[PET-MAD-S 1.6 (machine-learned potential)] B2 CuY, (110) surface, 7.3 Å thick film: surface energy per unit area = 1.07 J m-2